DFT results

[RPBE at r²SCAN's lattice] α-Al2O3 (R-3c), C on Al's site next to Cl on O's site, charge +1, C1 symmetry: minimum C-O bond distance at the defect site = 1.365 Å